{"formula": "KLaTeS", "sg": "R3m", "xc": "r2SCAN+rVV10", "mean net atomic charge of K from Bader analysis [e]": 0.80, "mean net atomic charge of La from Bader analysis [e]": 1.83, "mean net atomic charge of Te from Bader analysis [e]": -1.25, "mean net atomic charge of S from Bader analysis [e]": -1.38}
{"formula": "Cs3NaZn2F8", "sg": "P-3m1", "xc": "r²SCAN", "mean net atomic charge of Cs from Bader analysis [e]": 0.92, "mean net atomic charge of Na from Bader analysis [e]": 0.91, "mean net atomic charge of Zn from Bader analysis [e]": 1.43, "mean net atomic charge of F from Bader analysis [e]": -0.82}
{"formula": "Ta₂AlC", "sg": "R3m, No. 160", "xc": "r²SCAN", "mean net atomic charge of Ta from Bader analysis [e]": 1.03, "mean net atomic charge of Al from Bader analysis [e]": -0.11, "mean net atomic charge of C from Bader analysis [e]": -1.95}
{"formula": "CrPd6Au5", "sg": "Immm", "xc": "r²SCAN", "mean net atomic charge of Cr from Bader analysis [e]": 1.07, "mean net atomic charge of Pd from Bader analysis [e]": -0.04, "mean net atomic charge of Au from Bader analysis [e]": -0.17}
{"formula": "Cd(NH2)I", "sg": "Pmma", "xc": "r2SCAN+rVV10", "mean net atomic charge of Cd from Bader analysis [e]": 1.04, "mean net atomic charge of N from Bader analysis [e]": -1.22, "mean net atomic charge of H from Bader analysis [e]": 0.39, "mean net atomic charge of I from Bader analysis [e]": -0.60}
{"formula": "La₂O₃", "sg": "R3̄c, No. 167", "xc": "r²SCAN", "mean net atomic charge of La from Bader analysis [e]": 2.10, "mean net atomic charge of O from Bader analysis [e]": -1.40}
{"formula": "SnSiP", "sg": "Cmcm, No. 63", "xc": "r2SCAN+rVV10", "mean net atomic charge of Sn from Bader analysis [e]": 0.39, "mean net atomic charge of Si from Bader analysis [e]": 1.05, "mean net atomic charge of P from Bader analysis [e]": -1.44}
{"formula": "C₇H₈N₂O₂", "sg": "P1̄, No. 2", "xc": "r2SCAN+rVV10", "mean net atomic charge of C from Bader analysis [e]": 0.43, "mean net atomic charge of H from Bader analysis [e]": 0.14, "mean net atomic charge of O from Bader analysis [e]": -1.20, "mean net atomic charge of N from Bader analysis [e]": -0.84}
{"formula": "CuMg₃₀MnO₃₂", "sg": "P4/mmm, No. 123", "xc": "r2SCAN+U", "mean net atomic charge of Cu from Bader analysis [e]": 1.13, "mean net atomic charge of Mg from Bader analysis [e]": 1.74, "mean net atomic charge of Mn from Bader analysis [e]": 1.47, "mean net atomic charge of O from Bader analysis [e]": -1.72}
{"formula": "colquiriite-type LiCaCrF₆", "xc": "r2SCAN+U", "mean net atomic charge of Li from Bader analysis [e]": 0.92, "mean net atomic charge of Ca from Bader analysis [e]": 1.72, "mean net atomic charge of Cr from Bader analysis [e]": 2.06, "mean net atomic charge of F from Bader analysis [e]": -0.78}
{"formula": "C2H4CdCl2N4", "sg": "P21/c", "xc": "r2SCAN+rVV10", "mean net atomic charge of Cd from Bader analysis [e]": 1.27, "mean net atomic charge of C from Bader analysis [e]": 1.79, "mean net atomic charge of N from Bader analysis [e]": -1.37, "mean net atomic charge of H from Bader analysis [e]": 0.49, "mean net atomic charge of Cl from Bader analysis [e]": -0.67}
{"formula": "NiMo₆Te₈", "sg": "P1, No. 1", "xc": "r²SCAN", "mean net atomic charge of Ni from Bader analysis [e]": -0.01, "mean net atomic charge of Mo from Bader analysis [e]": 0.57, "mean net atomic charge of Te from Bader analysis [e]": -0.43}
{"formula": "NiSe", "sg": "R3̄m, No. 166", "xc": "r2SCAN+rVV10", "mean net atomic charge of Ni from Bader analysis [e]": 0.34, "mean net atomic charge of Se from Bader analysis [e]": -0.34}
{"formula": "SrHfBi₃", "sg": "Pbcm, No. 57", "xc": "r2SCAN+rVV10", "mean net atomic charge of Sr from Bader analysis [e]": 1.38, "mean net atomic charge of Hf from Bader analysis [e]": 1.31, "mean net atomic charge of Bi from Bader analysis [e]": -0.90}
{"formula": "KMnRhCl6", "sg": "P312", "xc": "r2SCAN+U+rVV10", "mean net atomic charge of K from Bader analysis [e]": 0.88, "mean net atomic charge of Mn from Bader analysis [e]": 1.45, "mean net atomic charge of Rh from Bader analysis [e]": 1.04, "mean net atomic charge of Cl from Bader analysis [e]": -0.56}
{"formula": "Y2InSi", "sg": "P21/m", "xc": "r²SCAN", "mean net atomic charge of Y from Bader analysis [e]": 1.56, "mean net atomic charge of In from Bader analysis [e]": -1.32, "mean net atomic charge of Si from Bader analysis [e]": -1.80}